Ge(111), with one H on each top Ge atom, etch step (*Ge)GeH3 + HCl(g) → *GeH + GeH3Cl(g) (HCl breaking the last Ge-Ge back bond), 1.25 nm² cell | HSE06-D3(BJ)//r2SCAN+rVV10 (remark: its k-points omit Γ, so the gap may be too wide) | lowest unoccupied energy level of the slab relative to vacuum after the reaction step and removal of any gaseous product -3.06 eV
(110)-oriented silicon in which every top surface atom carries one H atom, etch step (*Si)(*SiH)2Si• + NF3(g) → (*Si)(*SiH)2SiF + NF2(g) (the dangling bond taking F from NF3), cell area 1.25 nm² | HSE06-D3(BJ)//r2SCAN+rVV10 (remark: its k-points omit Γ, so the gap may be too wide) | lowest unoccupied energy level of the slab relative to vacuum after the reaction step and removal of any gaseous product -3.18 eV
(101) surface of α-cristobalite SiO2 with 4.9 Q³ silanols per nm², reaction O-H* + Al(iBu)3 → O-Al(iBu)2* + isobutane (first ligand exchange), cell area 1.63 nm² | HSE06-D3(BJ)//r2SCAN+rVV10 | slab LUMO energy relative to vacuum after the reaction step (any gaseous product removed) -1.31 eV
hydroxylated α-Al2O3(0001) surface bearing 15.3 bridging OH per nm², reaction O-H* + Al(OMe)3 → O-Al(OMe)2* + MeOH (first ligand exchange), cell area 1.37 nm² | HSE06-D3(BJ)//r2SCAN+rVV10 | slab LUMO energy relative to vacuum after the reaction step (any gaseous product removed) -0.91 eV
(110) surface of AlAs, otherwise clean, reaction H* + H* → H2(g) (recombinative desorption) at two top atoms that face each other across a trough (Al-H and As-H), cell area 1.36 nm² | r2SCAN+rVV10 (remark: its k-points omit Γ, so the gap may be too wide) | slab LUMO energy relative to vacuum after the reaction step (any gaseous product removed) -3.96 eV
(0001)-oriented 4H-SiC in which every outermost silicon atom carries one hydrogen atom, etch step (*C)3Si• + COF2(g) → (*C)3SiF + COF(g) (the dangling bond taking F from COF2), cell area 0.98 nm² | HSE06-D3(BJ)//r2SCAN+rVV10 (remark: on the hexagonally stacked one of this polytype's two terraces) | lowest unoccupied energy level of the slab relative to vacuum after the reaction step and removal of any gaseous product -3.29 eV
monoclinic HfO2(-111) hydroxylated to 2.3 terminal OH/nm² and 2.3 bridging OH/nm², reaction O-H* + ZnCl2 → O-ZnCl* + HCl (first ligand exchange), cell area 1.31 nm² | HSE06-D3(BJ)//r2SCAN+rVV10 | slab LUMO energy relative to vacuum after the reaction step (any gaseous product removed) -1.93 eV